DFT results

Within optPBE-vdW, the (11-20) surface of BaPdP [P-6m2] (4.2 Å film) is found to have a work function of 3.0 eV. Within PBEsol, the (11-20) surface of YMnC2 [P63/mmc] (6.7 Å film) is found to have a surface energy of 1.9 J/m2. Within PBEsol, the Sn_{Te} defect in kotulskite (palladium monotelluride) (1 out of 16) is found to have a density of states within about 0.4 eV of the Fermi level of 0.509 states/eV per atom. A neutral Bi vacancy (site 1 of 2) in RbKSn2Bi2 [P3m1] (24-atom cell, from the pure elements) was studied in PET-OMat-S (machine-learned potential), where its formation energy equals 1.6 eV. Within HSE06, Ti4Nb2CN5 [C2/m] is found to have a density of states within about 0.4 eV of the Fermi level of 0.329 states/eV per atom. Within PBEsol, the (110) surface of Ta2Se3 [P21/m] (8.9 Å film) is found to have a surface energy of 1.5 J/m2. Within HSE06, a (010)-oriented surface of Sc₅GaN₆ [C2/m] (4.7 Å thick film) is found to have an electron affinity of 3.0 eV. A (101̄0)-oriented surface of PtAgBi₂ [P3̄m1] (3.8 Å thick film) was studied in BLYP (remark: doubtful: it includes the strain energy of another functional's geometry), where its surface energy equals 0.1 J/m2. Within r2SCAN, a (001)-oriented surface of Sc₅CN₄ [I4/m] (6.7 Å thick film) is found to have a calculated band gap of 0.0 eV. Within r2SCAN, a (101̄0)-oriented surface of AgIn [P6/mmm] (8.2 Å thick film) is found to have a surface energy of 0.5 J/m2. Within vdW-DF-C09, a (110)-oriented slab of ruthenium diboride (RuB₂) (approximately 7 Å thick, with P on the outermost B sites) is found to have a calculated band gap of 0.0 eV. Within r2SCAN, the Ag_{Mg} defect in KMgTlSiTe₄ [I222] (1 out of 4) is found to have a lattice constant a of 7.133 Å, a lattice constant b of 8.469 Å, a lattice constant c of 8.644 Å, a mean distance from the doped site to its 4 nearest neighbours of 2.826 Å and a change in volume per atom of -0.251 %. The v_{S}× defect in MoSSe [Pmma] (24-atom cell, chemical potentials of the pure elements) was studied in r2SCAN+D3(BJ), where its formation energy equals 3.4 eV. Within HSE06, a (0001)-oriented slab of V₂Ru (roughly 13 Å in thickness, corresponding to a {111} face of the cubic parent) is found to have a calculated band gap of 0.0 eV. Within PBEsol, In₃P₂Sb [Pmm2] is found to have a volume of 28 Å³/atom. rock-salt thulium arsenide [Fm3̄m] was studied in HISS, where its magnetic moment equals 0.8 μB/atom. Within rev-vdW-DF2, the In_{Mg} defect in Ca₄MgAg [P4/mmm] (25% In substitution) is found to have a density of states within about 0.4 eV of the Fermi level of 0.844 states/eV per atom. The v_{Au}× defect (site 3 of 3) in AuSn₃ [C2] (periodic cell with 32 atoms) was studied in GAM, where its density of states within about 0.4 eV of the Fermi level equals 0.448 states/eV per atom. A (112̄0)-oriented surface of ordered Mg₁.₅Zn₁.₅La [R3m] (10.0 Å thick film) was studied in r2SCAN, where its surface energy equals 0.9 J/m2. CsNa₂H₃ [Immm] was studied in HSE06, where its lattice constant a equals 4.175 Å, its lattice constant b equals 4.765 Å, its lattice constant c equals 11.92 Å, its density equals 2.548 g/cm³, its mean distance to the nearest neighbour equals 2.441 Å and its shortest distance between two atoms equals 2.267 Å. A (100)-oriented surface of Zr₂PtSi₂ [P4/mbm] (12.7 Å thick film) was studied in LDA, where its density of states within about 0.2 eV of the Fermi level equals 0.548 states/eV per atom. A (112̄0)-oriented surface of BaAgZn₂ [R3m] (4.5 Å thick film) was studied in r2SCAN, where its density of states within about 0.2 eV of the Fermi level equals 0.898 states/eV per atom. TiVMo₂N₄ [P6̄m2] was studied in WC (remark: doubtful: it includes the strain energy of another functional's geometry), where its formation energy equals -1.3 eV/atom. Within BEEF-vdW, the (110) surface of VRh [P4/mmm] (9.5 Å film) is found to have a density of states within about 0.2 eV of the Fermi level of 1.153 states/eV per atom. Within HSE06, the O_{S} defect in Cu₂CdGeS₂Te₂ [Fmm2] (1 out of 8) is found to have a calculated widest gap near the Fermi level of 0.712 eV and a calculated gap between filled and empty levels of 0.712 eV. The v_{O}× defect (site 1 of 2) in Sc₂IrO₆ [P4₂/mnm] (periodic cell with 36 atoms) was studied in HSEsol (remark: doubtful: the run may have ended in a false, metastable or unconverged electronic or spin state), where its density of states within about 0.4 eV of the Fermi level equals 0.251 states/eV per atom. Within BLYP, a (101)-oriented surface of zinc aluminum selenide (ZnAl₂Se₄) [I4̄2m] (4.9 Å thick film) (remark: doubtful: it includes the strain energy of another functional's geometry) is found to have a surface energy of 0.4 J/m2. BaSrV₄Mo₂O₁₆ [C2/m] was studied in PBEsol, where its density equals 3.984 g/cm³, its mean distance to the nearest neighbour equals 1.813 Å, its lattice constant a equals 16.73 Å, its lattice constant b equals 5.538 Å, its lattice constant c equals 9.597 Å and its β of the conventional cell equals 124.7 °. Within PBEsol, double perovskite Ca₂ScOsO₆ (remark: not the ground state) is found to have a largest spin moment on one atom of 1.472 μB. Within PBEsol, Sb substituting for Se (site 1 of 3) in a sheet of Hf2SSe3 (1 in 18) is found to have a work function of 5.5 eV. Within HSE06, Mn₃FeB₂C₂ [Pm] is found to have a calculated band gap of 0.0 eV. Mn₈In [I4/mmm] was studied in r2SCAN, where its density of states within about 0.4 eV of the Fermi level equals 1.052 states/eV per atom.